CuNiCrS4 (I222) / DFT-HSE06 (remark: doubtful: it includes the strain energy of another functional's geometry) / energy of mixing from Cu2CrS4 and Ni2CrS4 in the I-42m structure 10.22 meV/atom